DFT results

* orthorhombic TiAlAg₂ (Cmcm): r²SCAN mean Al–neighbor distance (12 nearest neighbors) 2.860 Å